{"formula": "monoclinic LaBiZnO4", "sg": "P21/c", "xc": "r²SCAN+rVV10", "E_form [eV/atom]": -2.2}